First-principles data

Al2NP in R3m, (11-20)-oriented surface, 3.4 Å film | HSE06 | calculated E_g^dir: 3.749 eV
AlAsGa2P2 in P3m1 | PW91 | calculated E_g^dir: 1.454 eV
HfS2Se2Ti in P-3m1, Nb replacing Hf (Nb_{Hf}), 1 in 4 | PBE+D3(BJ) (remark: doubtful) | mean density of states in a window of roughly ±0.4 eV centred on E_F: 0.315 states/eV per atom
AlIn3NSb3 in R3m | PBE | ΔH_f: 0.0 eV atom⁻¹
gallium nitride (GaN), (10-10)-oriented surface, 11.2 Å film | HSE06@PBE | calculated bandgap: 2.6 eV [experimental value: bulk GaN (P63mc): band gap 3.4 eV (bulk)]
GaInTe2 in P-6m2 | rSCAN (remark: doubtful: it includes the strain energy of another functional's geometry) | ΔH_f: -0.4 eV atom⁻¹
karrooite (magnesium dititanate) in Cmcm, (001)-oriented surface, 5.1 Å film | PBE | E_vac − E_CBM: 3.3 eV
Hf4Se10Zr in C2/m, nanosheet, 1 layer | PBE+D3(BJ) | cleavage energy E_cl: 0.4 J/m2
BiSb3Y4 in Pm-3m | PBE | transverse elastic wave velocity in the polycrystal: 2.343 km/s | Debye temperature from elastic constants: 248.4 K
CdPbSnTe3 in P3m1 | LDA | mean density of states in a window of roughly ±0.4 eV centred on E_F: 0.236 states/eV per atom
antimony selenide (Sb2Se3) in Pnma, nanosheet, 2 layers | PBE+D3(BJ) | E_vac − E_CBM: 4.2 eV [experimental value: Sb2Se3 (Pnma): electron affinity 4.15 eV]
alpha-SnO in P4/nmm, sheet, 1 layer | rev-vdW-DF2 | cleavage energy E_cl: 0.4 J/m2